Relaxed structures from a DFT study of interstitial H near the interface of amorphous Al2O3 on amorphous SiO2

They can include metastable forms and reference structures, such as a clean host or a free molecule. Learned potentials proposed many of the starting structures, and made any amorphous part.

A periodic cell (Al52HO148Si35, net moment 1 μB), relaxed in r2SCAN:
236
Lattice="11 0 0 0 11 0 0 0 24.3453" pbc="T T T"
Al 2.394 8.412 0.034
Al 5.349 0.99 0.137
Al 2.506 2.91 0.13
O 2.875 6.337 0.176
Si 7.138 7.41 0.231
O 4.205 8.685 0.34
O 1.055 1.948 0.357
Si 8.906 5.144 0.402
O 4.076 2.158 0.504
Al 6.003 4.808 0.576
O 2.411 10.284 0.592
Al 0.91 0.208 0.754
Al 10.523 2.802 0.837
O 7.657 4.342 1.128
O 9.438 1.537 1.16
O 6.08 6.537 1.16
Al 9.856 7.756 1.223
O 8.101 8.309 1.229
O 9.553 6.032 1.636
Al 3.863 9.974 1.623
O 5.144 0.179 1.735
O 2.641 3.716 1.747
O 1.87 7.991 1.681
Al 2.388 6.305 1.915
O 5.441 4.106 2.07
Al 4.17 2.953 2.179
O 10.92 3.541 2.39
O 0.631 10.854 2.496
Al 8.514 1.268 2.559
O 10.522 8.524 2.592
Al 7.413 9.097 2.812
O 7.503 10.838 2.771
O 1.191 5.536 2.943
Al 5.444 6.782 2.9
O 5.792 8.48 2.901
Al 1.265 9.178 2.872
Al 7.133 4.107 2.997
Al 10.322 5.145 2.989
O 7.091 2.271 3.093
Al 1.522 3.682 3.181
O 3.7 6.43 3.154
O 3.071 9.854 3.182
Al 5.932 0.861 3.256
O 4.423 1.986 3.624
O 8.764 4.378 3.688
Al 0.33 0.866 3.912
O 1.661 1.995 3.876
O 6.374 5.619 3.919
O 9.612 1.359 3.955
O 8.381 8.383 4.074
O 10.161 6.267 4.324
Al 10.195 7.997 4.325
O 2.785 4.061 4.405
O 0.972 8.552 4.512
Al 3.042 5.75 4.745
Al 3.865 10.28 4.688
O 5.553 10.825 4.674
Al 3.162 2.336 4.98
Al 9.125 5.19 5.344
Al 9.418 2.369 5.401
O 10.887 3.308 5.418
O 0.251 10.901 5.453
O 2.998 0.54 5.593
O 3.555 8.802 5.625
O 4.403 5.697 5.815
Al 6.216 5.939 5.755
Al 7.874 8.214 5.783
O 7.999 6.387 6.023
Al 1.871 8.321 5.966
O 8.383 3.643 6.065
O 1.983 6.567 6.068
O 6.093 7.74 6.103
O 7.972 10.035 6.112
Al 6.498 0.025 6.221
O 9.835 8.341 6.182
Al 9.695 10.424 6.436
Al 1.602 0.156 6.583
O 6.544 1.661 6.624
O 9.493 1.231 6.736
O 3.511 2.965 6.687
O 10.297 5.477 6.727
Al 4.723 8.497 6.9
Al 10.98 3.923 7.03
O 6.098 4.589 7.037
Al 7.116 3.161 7.154
Al 4.332 4.542 7.255
O 5.588 9.989 7.262
O 1.676 9.518 7.352
Al 9.829 6.927 7.592
O 1.267 1.442 7.725
O 1.539 4.238 7.711
Al 1.845 5.958 7.772
O 10.111 10.478 8.193
Al 10.5 1.303 8.331
Al 2.506 2.797 8.258
O 3.527 5.864 8.343
O 10.137 3.097 8.386
O 0.48 6.967 8.444
O 8.78 8.116 8.537
O 3.995 8.756 8.56
O 8.755 5.686 8.794
O 7.372 3.283 8.968
O 4.221 3.605 8.992
Al 2.411 9.379 9.002
Al 5.686 9.621 8.997
Al 8.922 9.714 9.23
O 7.304 10.389 9.346
Al 8.998 4.029 9.358
Al 7.752 6.986 9.385
O 6.214 7.907 9.609
O 5.039 0.112 9.768
Al 5.821 3.619 9.805
O 1.911 2.708 9.964
Al 3.674 5.281 10.121
O 2.414 10.803 10.057
O 10.813 1.022 10.2
O 1.743 5.444 10.234
Al 0.667 6.861 10.211
O 1.889 8.206 10.336
O 5.591 5.253 10.394
Al 6.656 0.644 10.534
Al 1.558 1.219 10.837
O 9.816 4.131 10.912
O 9.491 9.857 10.856
O 8.271 1.221 10.981
O 5.899 2.417 11.126
Al 5.838 6.915 11.101
Al 3.999 10.793 11.143
Si 9.634 0.404 11.226
O 4.006 6.838 11.163
O 7.723 6.759 11.17
O 10.3 7.237 11.167
Al 1.48 3.937 11.297
Si 2.902 7.945 11.628
O 3.295 4.126 11.709
O 3.767 9.24 11.971
O 5.819 10.916 12.002
O 3.095 0.945 12.126
Si 9.047 7.052 12.131
O 0.937 2.337 12.23
O 7.6 4.013 12.218
Si 9.19 4.275 12.398
Si 6.424 3.02 12.592
O 10.167 0.597 12.746
O 0.877 4.915 12.655
O 5.973 8.004 12.744
H 5.158 8.584 12.689
O 1.982 7.359 12.795
O 9.253 5.75 13.054
O 8.571 8.242 13.135
Si 10.769 1.986 13.339
O 5.311 3.941 13.328
Si 3.696 4.033 13.295
O 9.71 3.176 13.43
Si 6.112 0.328 13.538
O 6.845 1.773 13.545
Si 1.617 5.965 13.591
Si 3.254 1.102 13.751
Si 7.17 8.541 13.859
O 3.149 2.689 14.044
O 3.059 5.313 14.067
O 4.674 0.493 14.249
O 6.971 10.118 14.168
O 2.149 0.206 14.501
O 0.657 6.425 14.783
O 0.151 1.735 14.88
O 6.991 7.755 15.237
Si 1.06 0.634 15.625
Si 10.965 6.533 16.218
O 0.234 10.373 16.154
O 9.791 5.435 16.449
O 10.309 8.002 16.442
O 1.823 1.315 16.847
Si 6.847 7.851 16.861
O 5.378 7.299 17.226
O 1.127 6.308 17.303
Si 10.674 9.344 17.268
O 7.087 9.426 17.286
O 7.785 6.728 17.534
O 8.149 1.194 17.607
O 1.72 3.763 17.663
Si 8.833 5.522 17.764
O 3.203 8.356 17.916
O 8.181 4.022 17.967
Si 1.869 2.242 18.146
O 9.431 9.981 18.057
Si 7.954 10.599 18.079
Si 1.851 5.252 18.266
O 3.406 5.712 18.282
Si 4.203 7.134 18.297
O 0.706 8.986 18.439
Si 8.002 2.525 18.603
O 3.299 2.017 18.873
O 9.735 6.084 18.993
Si 2.197 9.006 18.999
O 0.742 1.755 19.225
O 6.513 2.284 19.233
O 2.601 10.524 19.275
O 7.263 10.76 19.544
O 1.095 5.221 19.706
O 4.726 7.286 19.836
Si 3.32 0.794 19.941
O 9.047 2.429 19.86
O 4.822 0.4 20.234
Si 6.325 0.948 20.159
Si 10.659 5.74 20.287
O 2.335 8.101 20.334
Si 0.792 1.416 20.83
O 9.702 4.707 21.069
Si 3.669 7.523 21.059
O 2.379 1.24 21.207
Si 9.567 3.137 21.243
O 10.965 0.117 21.284
O 10.993 6.835 21.386
O 0.064 2.623 21.61
O 6.639 1.328 21.662
O 3.383 6.187 21.901
O 4.304 8.638 22.035
O 9.928 8.977 22.123
O 8.546 2.843 22.451
Si 10.115 10.514 22.547
Si 0.024 7.878 22.609
O 8.685 0.231 22.742
Si 7.714 1.509 22.84
O 1.538 8.365 22.901
O 2.499 4.059 23.224
Si 3.435 5.358 23.29
Si 5.065 9.145 23.338
O 5.14 10.716 23.36
O 6.478 8.355 23.482
O 4.967 4.906 23.588
O 8.022 6.228 23.863
O 10.861 10.514 23.96
O 10.513 7.364 24.051
O 6.873 1.731 24.193
O 10.019 4.17 24.206

A periodic cell (Al52HO148Si35, charge -1), relaxed in r2SCAN:
236
Lattice="11 0 0 0 11 0 0 0 24.3453" pbc="T T T"
Al 5.342 0.984 0.146
Al 2.377 8.392 0.059
Al 2.479 2.892 0.163
O 2.853 6.319 0.211
Si 7.113 7.395 0.262
O 1.031 1.922 0.384
Si 8.88 5.127 0.418
O 4.188 8.668 0.364
O 4.052 2.136 0.521
Al 5.97 4.793 0.585
O 2.404 10.269 0.614
Al 0.9 0.182 0.786
Al 10.494 2.775 0.856
O 7.625 4.33 1.138
O 9.397 1.519 1.18
O 6.04 6.522 1.174
Al 9.837 7.743 1.256
O 8.073 8.283 1.27
O 9.545 6.011 1.641
Al 3.854 9.961 1.644
O 1.837 7.968 1.7
O 5.136 0.17 1.751
O 2.607 3.673 1.791
Al 2.356 6.284 1.952
O 5.41 4.076 2.071
Al 4.143 2.923 2.201
O 10.896 3.516 2.399
O 0.625 10.814 2.523
Al 8.489 1.249 2.588
O 10.502 8.503 2.634
O 7.48 10.816 2.806
Al 5.396 6.759 2.918
O 5.764 8.454 2.929
Al 1.251 9.136 2.916
Al 7.388 9.072 2.86
Al 7.109 4.095 3.004
Al 10.295 5.118 3.007
O 1.161 5.505 2.967
O 7.063 2.252 3.111
Al 1.477 3.648 3.233
O 3.654 6.408 3.193
O 3.065 9.811 3.202
Al 5.909 0.835 3.297
O 4.398 1.955 3.643
O 8.736 4.364 3.682
Al 0.313 0.81 3.945
O 1.631 1.951 3.91
O 6.351 5.602 3.897
O 9.607 1.339 3.965
O 8.363 8.378 4.117
O 10.141 6.252 4.326
Al 10.179 7.977 4.377
O 2.733 4.027 4.453
O 0.983 8.489 4.551
Al 3.847 10.213 4.724
O 5.525 10.784 4.706
Al 2.984 5.719 4.817
Al 3.141 2.284 5
Al 9.424 2.379 5.393
O 10.855 3.386 5.352
Al 9.117 5.183 5.362
O 0.223 10.836 5.468
O 2.961 0.47 5.606
Al 6.205 5.923 5.742
O 3.546 8.751 5.67
O 4.412 5.64 5.769
Al 7.871 8.189 5.841
O 8.378 3.629 6.05
O 7.961 6.366 5.969
Al 1.858 8.261 6.034
O 7.947 10.019 6.141
O 1.989 6.533 6.195
O 6.076 7.713 6.176
O 9.82 8.334 6.214
Al 6.465 10.985 6.273
Al 9.663 10.411 6.478
Al 1.575 0.067 6.615
O 6.554 1.638 6.575
O 9.514 1.242 6.719
O 3.582 2.884 6.672
O 10.27 5.503 6.744
Al 0.013 3.97 6.983
O 6.117 4.561 6.986
Al 4.714 8.486 6.967
Al 7.114 3.133 7.129
Al 4.363 4.51 7.235
O 5.576 9.973 7.344
O 1.629 9.446 7.399
O 1.617 4.2 7.564
O 1.254 1.426 7.658
Al 9.854 6.909 7.718
Al 1.894 5.887 8.005
Al 2.517 2.753 8.178
O 10.051 10.506 8.224
Al 10.505 1.333 8.326
O 10.165 3.148 8.342
O 3.671 5.873 8.276
O 8.737 8.128 8.546
O 3.921 8.726 8.542
O 0.457 6.893 8.576
O 8.674 5.7 8.735
O 7.393 3.249 8.919
O 4.3 3.599 8.962
Al 2.365 9.309 9.114
Al 5.593 9.607 9.122
Al 8.979 4.055 9.301
Al 8.899 9.71 9.305
Al 7.685 6.991 9.389
O 7.257 10.325 9.465
O 6.149 7.87 9.6
O 5.016 0.189 9.795
O 1.921 2.718 9.842
Al 5.887 3.607 9.818
O 1.875 5.356 9.888
Al 3.83 5.246 10.046
O 2.29 10.801 9.993
O 10.816 1.126 10.162
O 5.714 5.259 10.341
Al 0.695 6.693 10.432
O 1.891 8.066 10.416
Al 6.637 0.656 10.59
Al 1.585 1.269 10.778
O 8.279 1.276 10.911
O 9.695 4.219 10.881
O 9.546 9.951 10.885
O 5.96 2.444 11.142
Al 1.587 3.996 11.128
O 7.754 6.789 11.135
O 10.258 7.369 11.103
Si 9.656 0.508 11.203
O 4.019 6.668 11.177
Al 5.857 6.953 11.227
Al 4.021 10.862 11.245
O 4.036 9.137 11.274
O 3.318 4.084 11.636
Si 3.083 7.927 11.574
O 3.008 1.137 11.946
O 5.785 0.018 12.064
O 0.902 2.615 12.132
O 1.017 5.53 12.102
Si 9.038 7.168 12.108
O 7.534 4.102 12.345
Si 9.116 4.385 12.388
O 10.237 0.775 12.693
Si 6.43 2.999 12.651
O 5.995 7.792 12.789
O 9.295 5.853 13.014
O 2.356 7.597 12.982
O 8.556 8.331 13.118
H 3.644 10.411 13.12
Si 10.823 2.169 13.29
Si 3.61 3.839 13.251
O 9.768 3.36 13.425
O 5.23 3.81 13.364
Si 1.721 6.151 13.449
O 6.999 1.752 13.521
Si 6.129 0.359 13.622
Si 3.31 0.832 13.647
Si 7.063 8.469 13.783
O 3.04 2.51 13.946
O 2.884 5.132 13.961
O 6.891 10.058 14.172
O 4.804 0.805 14.414
O 2.109 0.166 14.544
O 0.647 6.434 14.614
O 0.212 1.877 14.823
O 7.039 7.734 15.232
Si 1.036 0.718 15.585
Si 0.006 6.569 16.082
O 0.105 10.518 16.132
O 10.389 8.049 16.339
O 9.831 5.482 16.378
Si 6.882 7.856 16.822
O 1.758 1.338 16.873
O 1.182 6.322 17.158
Si 10.685 9.39 17.198
O 5.426 7.306 17.26
O 7.098 9.432 17.277
O 7.822 6.736 17.522
O 8.208 1.184 17.598
O 1.696 3.795 17.668
Si 8.884 5.543 17.702
O 8.267 4.022 17.926
O 3.265 8.404 17.946
Si 1.85 2.275 18.146
O 9.44 9.921 18.072
Si 7.981 10.584 18.059
Si 1.866 5.306 18.192
O 3.425 5.743 18.232
Si 4.237 7.153 18.301
O 0.76 9.029 18.341
Si 8.056 2.529 18.567
O 3.291 2.054 18.86
O 9.777 6.104 18.944
Si 2.213 9.044 18.984
O 6.561 2.304 19.2
O 0.749 1.809 19.27
O 2.586 10.559 19.315
O 7.282 10.77 19.524
O 1.141 5.345 19.654
Si 3.329 0.839 19.93
O 9.075 2.429 19.851
O 4.704 7.258 19.869
Si 6.348 0.966 20.116
O 4.837 0.438 20.187
Si 10.687 5.784 20.244
O 2.316 8.133 20.33
Si 0.819 1.441 20.861
O 9.764 4.713 21.018
Si 3.629 7.52 21.066
O 2.415 1.299 21.219
Si 9.573 3.155 21.226
O 0.042 0.111 21.326
O 10.963 6.864 21.384
O 6.64 1.318 21.635
O 0.041 2.606 21.664
O 3.324 6.193 21.928
O 4.278 8.618 22.061
O 9.91 9.008 22.135
O 8.497 2.912 22.407
Si 10.992 7.891 22.62
Si 10.134 10.541 22.561
O 8.731 0.315 22.727
Si 7.705 1.553 22.808
O 1.512 8.353 22.93
O 2.467 4.048 23.262
Si 3.4 5.352 23.309
Si 5.045 9.129 23.356
O 5.129 10.701 23.38
O 6.461 8.346 23.512
O 4.936 4.901 23.594
O 7.994 6.215 23.886
O 10.841 10.5 23.996
O 10.465 7.382 24.061
O 6.849 1.75 24.16
O 9.986 4.141 24.222

A periodic cell (Al52HO148Si35, charge -1), relaxed in r2SCAN:
236
Lattice="11 0 0 0 11 0 0 0 24.3453" pbc="T T T"
Al 2.366 8.412 0.077
Al 5.331 0.981 0.166
Al 2.471 2.888 0.179
O 2.842 6.311 0.227
Si 7.104 7.397 0.273
O 1.021 1.919 0.395
Si 8.865 5.125 0.431
O 4.18 8.662 0.384
O 4.048 2.14 0.538
Al 5.956 4.797 0.608
O 2.408 10.274 0.638
Al 0.901 0.183 0.813
Al 10.482 2.774 0.869
O 9.387 1.518 1.199
O 7.609 4.332 1.154
O 6.027 6.528 1.183
Al 9.826 7.744 1.269
O 8.062 8.286 1.28
O 9.532 6.01 1.652
O 1.824 7.976 1.71
Al 3.862 9.949 1.676
O 5.131 0.171 1.769
O 2.596 3.673 1.8
Al 2.341 6.291 1.963
O 5.396 4.087 2.096
Al 4.132 2.929 2.22
O 10.882 3.519 2.411
O 0.617 10.823 2.543
Al 8.479 1.257 2.609
O 10.489 8.509 2.644
O 7.471 10.823 2.82
Al 5.381 6.773 2.926
O 5.74 8.473 2.92
Al 1.24 9.146 2.928
Al 7.372 9.081 2.868
Al 7.096 4.105 3.025
Al 10.279 5.12 3.022
O 1.146 5.509 2.972
O 7.05 2.26 3.125
Al 1.468 3.656 3.239
O 3.641 6.419 3.199
O 3.058 9.815 3.225
Al 5.902 0.842 3.317
O 4.387 1.958 3.656
O 8.721 4.37 3.7
O 1.619 1.963 3.919
O 6.347 5.627 3.905
Al 0.299 0.826 3.96
O 9.59 1.345 3.989
O 8.342 8.372 4.119
O 10.13 6.253 4.341
Al 10.164 7.979 4.385
O 2.729 4.034 4.453
O 0.97 8.492 4.553
Al 3.846 10.226 4.745
O 5.524 10.796 4.728
Al 2.978 5.725 4.824
Al 3.128 2.292 5.009
Al 9.403 2.37 5.431
O 10.833 3.373 5.391
Al 9.108 5.181 5.382
O 0.214 10.843 5.471
O 2.951 0.482 5.616
O 3.553 8.751 5.675
O 4.405 5.66 5.771
Al 6.198 5.944 5.752
Al 7.87 8.198 5.85
O 7.958 6.373 5.992
Al 1.861 8.268 6.02
O 8.367 3.632 6.078
O 1.979 6.544 6.19
O 6.078 7.734 6.202
O 9.805 8.344 6.211
O 7.938 10.024 6.15
Al 6.465 0 6.307
Al 9.663 10.412 6.481
Al 1.56 0.083 6.623
O 6.541 1.655 6.606
O 3.574 2.905 6.675
O 9.488 1.234 6.757
O 10.263 5.501 6.757
Al 10.977 3.959 7.027
O 6.109 4.583 6.974
Al 4.707 8.498 6.986
Al 7.094 3.156 7.162
Al 4.366 4.518 7.241
O 1.661 9.448 7.38
O 5.522 10.01 7.361
O 1.23 1.472 7.617
O 1.596 4.234 7.55
Al 9.854 6.884 7.736
Al 1.879 5.913 7.994
Al 2.48 2.778 8.15
O 10.158 10.476 8.198
O 3.665 5.887 8.26
Al 10.501 1.334 8.353
O 10.147 3.148 8.406
O 0.457 6.954 8.571
O 8.793 8.088 8.591
O 3.967 8.687 8.597
O 8.725 5.653 8.826
O 7.314 3.299 8.945
O 4.305 3.619 8.976
Al 2.394 9.309 9.064
Al 5.709 9.582 9.126
O 7.38 10.323 9.222
Al 9.004 9.695 9.276
Al 8.938 3.974 9.42
Al 7.753 6.966 9.462
O 6.22 7.875 9.656
O 1.855 2.798 9.788
O 2.448 10.886 9.78
Al 5.842 3.579 9.907
O 1.855 5.443 9.87
O 5.232 0.078 9.996
Al 3.821 5.311 10.024
O 10.996 1.067 10.139
O 8.521 1.415 10.344
Al 6.916 0.617 10.437
O 5.679 5.243 10.426
Al 0.671 6.781 10.43
O 1.862 8.168 10.436
Al 1.697 1.3 10.77
O 9.565 10.021 10.877
H 3.519 1.636 11.023
O 9.575 4.152 11.042
Al 3.817 0.005 11.055
Si 9.718 0.597 11.072
Al 1.561 4.055 11.053
O 3.998 6.791 11.099
O 7.735 6.717 11.202
Al 5.843 6.918 11.245
O 10.216 7.389 11.163
O 6.117 2.441 11.254
O 3.927 9.309 11.511
O 3.31 4.173 11.559
Si 3.056 8.016 11.605
O 6.983 10.832 11.976
O 1.011 2.655 12.083
O 0.964 5.54 12.07
Si 8.992 7.171 12.173
O 2.132 0.317 12.309
O 9.989 1.05 12.596
Si 9.194 4.362 12.605
Si 6.397 2.947 12.816
O 7.696 3.845 12.847
O 5.905 7.645 12.849
O 4.554 0.294 12.98
O 2.331 7.557 12.986
Si 3.628 3.902 13.138
O 9.262 5.885 13.117
O 8.435 8.349 13.139
Si 10.942 2.188 13.231
Si 6.189 0.143 13.295
O 5.226 3.955 13.321
Si 1.665 6.126 13.427
Si 3.089 0.838 13.505
O 10.139 3.522 13.616
O 3.187 2.444 13.703
O 6.534 1.66 13.805
Si 6.939 8.381 13.828
O 2.797 5.055 13.936
O 6.472 9.903 14.28
O 0.522 1.568 14.597
O 0.619 6.402 14.616
O 2.666 0.153 14.908
O 7.056 7.641 15.27
Si 1.263 0.569 15.616
O 0.389 10.288 16.034
Si 10.99 6.514 16.09
O 9.824 5.427 16.41
O 10.35 7.981 16.367
Si 6.908 7.832 16.851
O 1.584 1.35 16.962
O 1.188 6.294 17.148
Si 10.754 9.326 17.167
O 5.437 7.339 17.301
O 7.171 9.409 17.27
O 8.202 1.207 17.587
O 7.824 6.712 17.577
O 1.738 3.796 17.7
Si 8.887 5.521 17.74
O 9.53 10.032 17.936
O 8.252 4.013 17.973
O 3.273 8.427 17.988
Si 8.03 10.595 18.021
Si 1.828 2.285 18.212
Si 1.885 5.315 18.207
O 3.438 5.765 18.24
Si 4.247 7.174 18.335
O 0.744 8.951 18.381
Si 8.055 2.517 18.598
O 3.291 2.004 18.854
O 9.795 6.085 18.965
Si 2.196 9.024 19.028
O 6.565 2.271 19.232
O 0.756 1.874 19.369
O 2.525 10.551 19.365
O 7.335 10.746 19.497
O 1.166 5.358 19.67
Si 3.336 0.808 19.949
O 9.086 2.403 19.87
O 4.709 7.26 19.903
O 4.849 0.373 20.145
Si 6.366 0.906 20.112
Si 10.706 5.771 20.266
O 2.312 8.108 20.362
Si 0.85 1.443 20.941
O 9.804 4.68 21.029
Si 3.63 7.508 21.098
O 2.46 1.308 21.254
Si 9.572 3.13 21.253
O 0.11 0.084 21.38
O 10.957 6.856 21.404
O 6.645 1.224 21.64
O 0.016 2.563 21.755
O 3.324 6.178 21.948
O 4.265 8.617 22.085
O 9.911 9.008 22.152
O 8.444 2.918 22.391
Si 10.987 7.885 22.639
Si 10.158 10.534 22.594
O 8.774 0.342 22.738
Si 7.698 1.537 22.81
O 1.506 8.35 22.947
O 2.455 4.04 23.273
Si 3.389 5.342 23.332
Si 5.033 9.129 23.379
O 5.103 10.701 23.4
O 6.454 8.352 23.524
O 4.925 4.888 23.614
O 7.981 6.215 23.897
O 10.84 10.472 24.04
O 10.455 7.374 24.075
O 6.84 1.733 24.158
O 9.961 4.132 24.228

A periodic cell (Al52HO148Si35, charge -1), relaxed in r2SCAN:
236
Lattice="11 0 0 0 11 0 0 0 24.3453" pbc="T T T"
Al 5.354 1.019 0.148
Al 2.389 8.452 0.051
Al 2.488 2.929 0.16
O 2.885 6.346 0.231
Si 7.118 7.422 0.265
O 4.2 8.706 0.344
O 1.034 1.969 0.376
Si 8.889 5.162 0.441
O 4.061 2.168 0.513
Al 5.993 4.825 0.611
O 2.426 10.318 0.585
Al 0.916 0.225 0.763
Al 10.498 2.817 0.869
O 9.399 1.557 1.173
O 7.643 4.357 1.167
O 6.058 6.553 1.196
O 8.081 8.332 1.246
Al 9.838 7.778 1.256
Al 3.877 9.995 1.635
O 9.534 6.055 1.669
O 1.864 8.031 1.692
O 5.15 0.216 1.752
O 2.625 3.71 1.781
Al 2.374 6.35 1.965
O 5.423 4.105 2.087
Al 4.156 2.952 2.196
O 10.892 3.556 2.417
O 0.628 10.872 2.496
Al 8.494 1.285 2.585
O 10.517 8.548 2.619
Al 7.38 9.107 2.843
O 7.488 10.85 2.811
O 1.151 5.557 2.923
Al 5.406 6.811 2.944
O 5.741 8.517 2.878
Al 1.262 9.197 2.908
Al 7.118 4.129 3.034
Al 10.293 5.163 3.032
O 7.073 2.288 3.124
Al 1.498 3.719 3.206
O 3.662 6.465 3.227
O 3.054 9.901 3.174
Al 5.918 0.875 3.31
O 4.402 2.003 3.649
O 8.741 4.41 3.725
Al 0.32 0.884 3.914
O 1.639 2.028 3.893
O 6.338 5.625 3.924
O 9.611 1.397 3.953
O 8.342 8.323 4.048
O 2.739 4.108 4.444
O 10.183 6.271 4.385
Al 10.198 8.01 4.353
O 1.016 8.502 4.52
Al 3.83 10.297 4.693
O 5.516 10.827 4.711
Al 3.015 5.781 4.861
Al 3.135 2.36 4.998
Al 9.412 2.389 5.414
O 10.85 3.386 5.424
Al 9.152 5.199 5.42
O 0.25 10.899 5.415
O 2.973 0.554 5.596
O 3.543 8.803 5.58
Al 6.225 5.942 5.765
Al 7.914 8.209 5.794
O 4.41 5.719 5.867
O 7.989 6.377 6.035
O 6.105 7.751 6.022
Al 1.869 8.318 6.021
O 8.373 3.642 6.095
O 9.828 8.5 6.087
O 7.919 10.044 6.088
O 1.998 6.583 6.238
Al 6.449 10.996 6.298
Al 9.66 10.382 6.413
Al 1.57 0.156 6.57
O 6.542 1.654 6.596
O 9.51 1.213 6.701
O 3.513 2.968 6.67
O 10.304 5.482 6.826
Al 4.757 8.511 6.819
O 6.104 4.587 7.035
Al 0.001 3.91 7.073
Al 7.093 3.146 7.166
Al 4.344 4.531 7.306
O 1.639 9.543 7.348
O 5.604 9.938 7.364
O 1.23 1.464 7.676
O 1.561 4.218 7.732
Al 1.868 5.926 8.021
Al 9.893 6.726 7.959
O 9.983 10.461 8.193
Al 10.473 1.261 8.312
Al 2.538 2.773 8.259
O 3.889 8.6 8.336
O 10.113 3.059 8.391
O 3.59 5.804 8.419
O 8.758 8.007 8.533
O 0.517 6.94 8.663
O 8.713 5.581 8.859
O 7.323 3.228 8.974
O 4.25 3.499 8.954
Al 2.474 9.395 8.985
Al 5.503 9.451 9.166
Al 8.865 9.609 9.258
Al 8.95 3.915 9.407
Al 7.68 6.896 9.4
O 6.13 7.697 9.522
O 7.209 10.121 9.521
O 5.128 0.375 9.554
Al 5.782 3.57 9.847
O 2.466 10.957 9.827
O 1.905 2.687 9.941
O 10.836 0.972 10.155
Al 3.714 5.323 10.218
O 1.793 5.407 10.188
O 1.942 8.357 10.335
Al 6.676 0.608 10.448
O 5.586 5.199 10.452
Al 0.859 6.933 10.57
O 4.24 9.231 10.748
Al 1.549 1.186 10.78
O 8.305 1.204 10.775
O 9.527 9.822 10.84
O 9.751 4.03 10.944
Al 4.083 10.97 10.89
O 10.259 7.211 11.13
Si 9.635 0.375 11.16
O 5.91 2.43 11.182
O 7.736 6.721 11.153
O 4.015 6.82 11.244
Al 5.838 6.926 11.217
Al 1.497 3.886 11.251
Si 3.118 8.169 11.571
O 3.302 4.07 11.688
O 5.775 10.975 11.903
O 3.037 0.784 12.069
Si 9.034 7.048 12.129
O 0.93 2.258 12.193
O 7.584 4.007 12.345
O 1.776 7.117 12.313
Si 9.181 4.258 12.441
O 0.811 4.772 12.619
O 10.079 0.608 12.699
Si 6.409 2.994 12.652
O 5.993 7.81 12.757
H 3.142 8.96 12.812
O 9.279 5.742 13.054
O 8.582 8.228 13.137
Si 10.752 1.956 13.304
Si 3.667 3.998 13.282
O 5.273 3.886 13.4
Si 1.559 5.931 13.421
Si 6.088 0.259 13.46
O 6.838 1.706 13.546
O 9.724 3.162 13.469
Si 3.231 1.03 13.686
Si 7.081 8.432 13.755
O 3.096 2.622 13.964
O 2.989 5.301 13.983
O 6.92 10.039 14.065
O 4.651 0.451 14.18
O 2.146 0.15 14.485
O 0.673 6.486 14.653
O 0.14 1.67 14.841
O 7.012 7.747 15.225
Si 1.071 0.61 15.6
Si 0.014 6.535 16.111
O 0.27 10.36 16.187
O 9.847 5.434 16.391
O 10.353 7.988 16.416
O 1.831 1.332 16.807
Si 6.882 7.846 16.818
O 1.193 6.288 17.183
O 5.425 7.3 17.262
Si 10.7 9.313 17.268
O 7.115 9.42 17.279
O 7.826 6.72 17.499
O 8.203 1.18 17.589
O 1.717 3.765 17.666
Si 8.887 5.528 17.704
O 8.251 4.016 17.925
O 3.232 8.343 17.938
Si 1.876 2.238 18.116
O 9.459 9.948 18.067
Si 7.987 10.583 18.059
Si 1.878 5.272 18.212
O 3.439 5.704 18.26
Si 4.24 7.123 18.305
O 0.724 8.942 18.449
Si 8.05 2.522 18.563
O 3.309 2.014 18.84
O 9.775 6.095 18.947
Si 2.214 8.995 19.003
O 0.757 1.739 19.204
O 6.554 2.292 19.188
O 2.614 10.521 19.257
O 7.292 10.767 19.525
O 1.134 5.306 19.664
O 9.077 2.427 19.837
Si 3.338 0.795 19.909
O 4.728 7.259 19.863
Si 6.354 0.961 20.12
O 4.847 0.416 20.196
Si 10.685 5.774 20.252
O 2.347 8.119 20.358
Si 0.812 1.413 20.811
O 9.745 4.714 21.022
Si 3.676 7.531 21.078
O 2.401 1.24 21.181
Si 9.596 3.148 21.211
O 10.983 0.123 21.287
O 10.978 6.852 21.388
O 6.657 1.347 21.627
O 0.09 2.629 21.586
O 3.382 6.217 21.952
O 4.313 8.665 22.036
O 9.924 8.997 22.134
O 8.566 2.866 22.418
Si 0.007 7.885 22.624
Si 10.121 10.536 22.55
O 8.694 0.262 22.74
Si 7.719 1.542 22.814
O 1.523 8.362 22.927
O 2.489 4.084 23.258
Si 3.432 5.379 23.335
Si 5.067 9.162 23.346
O 5.163 10.733 23.377
O 6.468 8.355 23.499
O 4.964 4.916 23.616
O 7.996 6.235 23.898
O 10.867 10.538 23.963
O 10.479 7.388 24.069
O 6.862 1.778 24.156
O 9.995 4.185 24.234
